Calculated properties

Q: What does rVV10 give for Mo2VSe5Te in Cm?
A: The magnetization M is 0.1 μB/atom.

Task: estimate the BEEF-vdW result for IrRh2Co4 in Imm2.
Answer: magnetization M 1.0 μB/atom

Q: What does DFT (PBEsol) give for the (100) surface of Fe5B2 in Cmmm (7.2 Å film)?
A: The magnetization M is 1.5 μB/atom.

Task: estimate the r2SCAN meta-GGA result for the (100) surface of MnCaSb2 in P4/nmm (10.7 Å film) (remark: not the ground state).
Answer: magnetization M 0.9 μB/atom

Task: estimate the HSE06 hybrid DFT result for a (100) thin film of Ru2YbSi2 (about 8 Å thick, with Co for the outermost Ru).
Answer: magnetization M 0.2 μB/atom

Q: What does DFT (PBEsol) give for the (001) surface of Co4ZrP2 in P42/mnm (5.2 Å film)?
A: The magnetization M is 0.3 μB/atom.

Q: What does PBEsol+SOC give for NiZnMg2O4 in Pm?
A: The magnetization M is 0.2 μB/atom.

Q: What does MGGAC give for V2FeBaAg2O8 in P-3m1?
A: The magnetization M is 0.3 μB/atom.

Task: estimate the DFT (PBEsol) result for Cs2KMoBrCl5 in I4mm.
Answer: magnetization M 0.3 μB/atom

Q: What does r2SCAN+rVV10 give for the (001) surface of TiRbSe2 in C2/c (8.3 Å film)?
A: The magnetization M is 0.2 μB/atom.

Q: What does HSE06 hybrid DFT give for the (100) surface of copper(II) tantalate (CuTa2O6) in Imm2 (5.7 Å film)?
A: The magnetization M is 0.1 μB/atom.

Task: estimate the r2SCAN meta-GGA result for the (11-20) surface of GaMn4C2As in P-6m2 (5.8 Å film).
Answer: magnetization M 1.3 μB/atom

Task: estimate the DFT (PBEsol) result for WVO4 in Pbcn (remark: not the ground state).
Answer: magnetization M 0.2 μB/atom

Q: What does HSE06 hybrid DFT give for CoRhCaP2 in I-4m2?
A: The magnetization M is 0.2 μB/atom.

Q: What does rev-vdW-DF2 give for Cd3Zn3NiMn in Amm2?
A: The magnetization M is 0.4 μB/atom.

Task: estimate the HSE06 hybrid DFT result for the (110) surface of AlCoMn2 in P4mm (6.0 Å film).
Answer: magnetization M 2.3 μB/atom